Simulation summary

Crystal & Symmetry & Case & Functional & Remark & Result \\
\hline
Ca2AgGa3Al4 & P-4m2 & - & vdW-DF3-opt1 & - & N(E) within ~0.4 eV of E$_{F}$ 0.287 states/eV per atom \\
VPd$_{3}$ & - & thin (111)-oriented layer, about 11 Å thick, with Pt for the outermost Pd & HSE06 & doubtful & vacuum work function 5.05 eV \\
BaIrRhB2 & I-4m2 & (100) surface, 3.9 Å film & HSE12s & doubtful: it includes the strain energy of another functional's geometry & specific surface energy 1.55 J/m² \\
BaRhSbO$_{6}$ & P312, #149 & substitutional sulfur impurity at the oxygen site, 16.7% S & r2SCAN & - & lattice constant a 5.404 angstrom; cell length c 5.962 angstrom; average distance from the impurity site to the 2 nearest atoms 2.368 angstrom; relative change in volume per atom 7.870 % \\